First-principles data

an adlayer of EtCp on Al/Co-terminated CoAl(110) (in-plane cell area 0.91 nm²) was studied in r2SCAN+rVV10//rev-vdW-DF2 (remark: not checked against measurements; the energy of spin polarization is rev-vdW-DF2's; the slab's lower magnetic state isn't used), where its average formation energy per adsorbate at a coverage of 4.4 nm⁻², relative to gas-phase CH$_4$ and H$_2$ equals 6.89 eV.
Within r2SCAN-D4//ωB97X-D3(BJ), the gas-phase dissociative electron attachment e⁻ + MoOCl(NMe2) → MoCl(NMe2)⁻ + O (remark: not checked against measurements; a ground state's spin is unsure) is found to have a thermochemical threshold at 0 K of 5.62 eV.